| formula | case | method | remark | result |
|---|---|---|---|---|
| a-GeSe2 | reaction Ge-Se + HCl → Ge-Cl + H-Se of one molecule with one Ge-Se bond, unreacted molecule beside one Ge–Se bond (2.5 Å, chosen for a low saddle-point energy), Ge under attack 3-fold coordinated by Se, leaving Se 2-fold by Ge at 93° to the bond | r2SCAN+rVV10 | a learned potential made the glass | Bader charge on Ge at the site of attack 0.70 e; Bader charge q(Se) of the leaving atom -0.56 e; AIM charge on the chlorine atom from the reactant molecule -0.35 e; net Bader charge on the transferring H 0.32 e |
| a-GeSe | reaction Ge-Ge + NH3 → Ge-NH2 + H-Ge of one molecule with one Ge-Ge bond, at one 2.5 Å bond picked for a low transition state and for a low product, with the attacked Ge bonded to 3 Se and 1 Ge, and the leaving Ge to 4 Ge at angles of 82°, 107° and 112° to the bond, with the molecule beside it, before it reacts | r2SCAN+rVV10 | a learned potential made the glass | Bader charge on Ge at the site of attack 0.94 e; Bader charge q(Ge) of the leaving atom 0.06 e; AIM charge on the nitrogen atom from the reactant molecule -1.28 e; net Bader charge on the transferring H 0.44 e |